{"compound": "NaInSe2", "space_group": "R-3m", "method": "r²SCAN+rVV10", "remark": "without LO-TO splitting", "highest optical phonon frequency at Γ [cm^-1]": 206}
{"compound": "Tm3Sb", "space_group": "P42/n", "method": "DFT (PBEsol)", "shear modulus [GPa]": 32, "Young's modulus of elasticity [GPa]": 82}
{"compound": "beryllium diphosphide", "space_group": "C2/c", "method": "Boltzmann equation in r²SCAN", "proportion of κL due to wave-like phonon tunnelling at 300 K (Boltzmann equation, r2SCAN) [%]": 0.34, "κL,max/κL,min at 300 K (r2SCAN, BTE)": 1.19, "smallest eigenvalue of the κL tensor at 300 K (r2SCAN-BTE) [W/(m K)]": 76.51, "mean relative phonon linewidth at 300 K (BTE, r2SCAN) [%]": 0.22, "direction-averaged lattice contribution to the thermal conductivity at 300 K from Boltzmann transport theory at the r2SCAN level [W/(m K)]": 85.54}
{"compound": "Sr4N2Cl5 (010) surface", "space_group": "Immm", "method": "r²SCAN+rVV10", "specific surface energy [J m-2]": 0.45}
{"compound": "silver antimony diselenide", "space_group": "R-3m", "method": "r²SCAN+rVV10", "net magnetic moment μ [μB per atom]": 0.00}
{"compound": "ZnBeTe2", "space_group": "I-42d", "method": "G₀W₀@r²SCAN (with r²SCAN's spin-orbit coupling added)", "calculated lowest direct G₀W₀ quasiparticle gap including SOC [eV]": 2.96, "calculated energy difference between the lowest direct and fundamental quasiparticle gaps (G₀W₀ including spin–orbit coupling) [eV]": 0.06}
{"compound": "MgAlCrS4", "space_group": "Imma", "method": "r²SCAN+rVV10", "formation energy [eV/atom]": -1.33}
{"compound": "NaIn", "space_group": "Fd-3m", "method": "DFT (r2SCAN)", "bulk modulus [GPa]": 28}
{"compound": "TaGe2", "space_group": "P6222", "method": "DFT (r2SCAN)", "bulk modulus [GPa]": 164}
{"compound": "Cu2InAlTe4", "space_group": "I-4", "method": "DFT (r2SCAN)", "κL along the highest-κ direction at 300 K (r2SCAN, BTE) [W/(m K)]": 7.63}
{"compound": "BaIn2Te4", "space_group": "Cccm", "method": "hybrid DFT (HSE06)", "calculated band gap [eV]": 1.75}
{"compound": "InGaS3", "space_group": "P61", "method": "r²SCANh", "average volume per atom [A^3/atom]": 23.8}
{"compound": "nickel (100) surface", "experimental value": "work function 5.22 eV (fcc, single crystal, (100) face, photoemission)", "method": "DFT (r2SCAN)", "vacuum work function [eV]": 4.97}
{"compound": "Ag5BiO4", "space_group": "P21/c", "method": "hybrid DFT (HSE06)", "calculated minimum direct band gap [eV]": 2.69, "calculated density [g/cm^3]": 7.91, "formation energy with respect to competing phases [meV atom⁻¹]": 5}
{"compound": "CuCd2BSe4 (105) surface", "space_group": "I-4", "method": "DFT (r2SCAN)", "specific surface energy [J m-2]": 0.49}
{"compound": "GaGeO3", "space_group": "P-31m", "method": "hybrid DFT (HSE06)", "κ_lat (a axis, 300 K, HSE06 BTE) [W/(m K)]": 43.95, "lattice thermal conductivity along the b axis at 300 K from the Boltzmann transport equation with HSE06 [W/(m K)]": 43.95, "HSE06 lattice thermal conductivity κ_lat in the c direction at 300 K from the phonon Boltzmann equation [W/(m K)]": 23.43, "phonon mean free path at 50% cumulative lattice thermal conductivity at 300 K (BTE, HSE06) [nm]": 276.0, "orientation-averaged phonon thermal conductivity at 300 K excluding phonon-isotope scattering (BTE with the HSE06 hybrid functional) [W/(m K)]": 38.01, "Γ_4ph/Γ_total of heat-carrying modes (300 K, BTE, HSE06) [%]": 3.7}
{"compound": "Au2AsP2", "space_group": "C2/m", "method": "DFT (r2SCAN)", "average volume per atom [A^3/atom]": 20.1}
{"compound": "cadmium diphosphide", "space_group": "P-3m1", "experimental value": "CdP2 (phase not stated): band gap 2.02 eV", "method": "HSE06 with spin-orbit coupling", "calculated band gap [eV]": 0.00}
{"compound": "Na6Tl3In", "space_group": "P21/m", "method": "DFT (r2SCAN)", "rms group velocity of electrons at the Fermi energy [10⁵ m/s]": 4.85, "a-axis plasma frequency [eV]": 2.34, "b-axis plasma energy ħω_p [eV]": 3.84, "unscreened plasma frequency along c [eV]": 2.56}
{"compound": "Mg3HgTe4", "space_group": "P-43m", "method": "hybrid DFT (HSE06)", "largest principal value of the lattice thermal conductivity tensor at 300 K (HSE06, phonon BTE) [W/(m K)]": 3.01, "κL enhancement of the isotopically pure crystal over natural abundance at 300 K in HSE06 [%]": 2.05}
{"compound": "Hg4SeS3 (211) surface", "space_group": "P-43m", "method": "DFT (r2SCAN)", "specific surface energy [J m-2]": 0.22}
{"compound": "antiperovskite La3InO", "space_group": "Pm-3m", "method": "r²SCAN+rVV10", "calculated density [g/cm^3]": 7.01, "formation energy with respect to competing phases [meV atom⁻¹]": -75, "cohesive energy Ec [eV/atom]": 5.26, "density of states at the Fermi level [per eV per atom]": 0.52}
{"compound": "KGdS2", "space_group": "R-3m", "method": "r²SCAN+rVV10", "shear modulus [GPa]": 31, "Young's modulus of elasticity [GPa]": 76}
{"compound": "UIr2Ge2 (113) surface", "space_group": "P4/nmm", "method": "DFT (r2SCAN)", "specific surface energy [J m-2]": 1.51}
{"compound": "burnt lime", "space_group": "Fm-3m", "system": "temperature: 300", "experimental value": "CaO (rock salt, Fm-3m): thermal conductivity 29 W/(m K) (293 K)", "method": "Boltzmann equation in PET-OMat, on a structure that the potential relaxed and DFT didn't", "average lattice thermal conductivity at 300 K from the Boltzmann transport equation with a machine-learned potential [W/(m K)]": 20.80, "BTE-calculated κ_latt in the direction of easiest heat flow at 300 K (ML interatomic potential) [W/(m K)]": 20.80, "phonon thermal conductivity κph in the direction where it is lowest, from the Boltzmann equation with an ML potential at 300 K [W/(m K)]": 20.80, "ratio of largest to smallest principal lattice thermal conductivity at 300 K from the phonon Boltzmann equation with a machine-learnt potential": 1.00, "mean lattice contribution to the thermal conductivity at 300 K with all elements monoisotopic (Boltzmann equation, machine-learnt potential) [W/(m K)]": 21.36, "average fractional linewidth Γ/ω at T = 300 K from the phonon BTE with an ML potential [%]": 2.00}
{"compound": "sodium ferrite", "space_group": "P63/mmc", "method": "r²SCAN+U", "bulk modulus [GPa]": 127}
{"compound": "Hg3BeS4", "space_group": "I-42m", "system": "bands: hse06, direction: fastest, kelvin: 300, field: 100, length: 50, screening: 0.05", "method": "ensemble Monte Carlo (on r²SCAN's valleys corrected by HSE06, with an input set by hand)", "remark": "with an input chosen by hand", "average electron transit velocity for the first 50 nm traveled in a 100 kV/cm field [10⁷ cm/s]": 3.31, "Monte Carlo electron mobility along the field [cm² V⁻¹ s⁻¹]": 840}
{"compound": "pseudobrookite-type Ga2TiO5", "method": "r²SCAN+rVV10 with independent particles and HSE06's gap, at long wavelengths", "Δn(ω→0) in the IPA": 0.050, "independent-particle refractive index in the long-wavelength limit": 2.01}
{"compound": "Zn2HfO4 (100) surface", "space_group": "C2/m", "method": "DFT (r2SCAN)", "E_vac − E_VBM [eV]": 6.29}
{"compound": "Sc4Hf3O12", "space_group": "P-1", "method": "DFT (r2SCAN)", "κL along the highest-κ direction at 300 K (r2SCAN, BTE) [W/(m K)]": 3.34}
{"compound": "BiNiSe", "space_group": "P213", "method": "r²SCAN+rVV10", "average volume per atom [A^3/atom]": 19.7}
{"compound": "As2S5", "space_group": "Pccn", "method": "hybrid DFT (HSE06)", "net magnetic moment μ [μB per atom]": 0.00}